DFT results

According to MACE-MPA-0 (machine-learned potential), Sc4RhCu3 [P4/mmm] has an elastic stiffness constant C44 of 45.85 GPa, a Poisson's ratio from the Hill-averaged bulk and shear moduli of 0.289, a longitudinal wave speed c_L in a polycrystal of 5.113 km s⁻¹, a shear sound speed (polycrystalline) of 2.783 km s⁻¹ and a Debye temperature (elastic) of 358.4 K.
According to r2SCAN, Ba2CaAu [Pmmn] (biaxial ε_∥ = -1.6%, (100) plane) has a theoretical band-gap energy of 0.00 eV.